First-principles data

rev-vdW-DF2 predicts that SiH3SiHSiH3 on IrSi(011) (axes b < a < c), Si termination, precovered with 5.1 F per nm² (lateral cell area: 1.57 nm²) (remark: a bond is so stretched that an adsorbate may be little more than its pieces; an adsorbed state may be short-lived) has a net Bader charge on the adsorbate of 1.06 e, a work function change on adsorption of -0.70 eV and a highest harmonic wavenumber of the adsorbate of 2193 cm-1.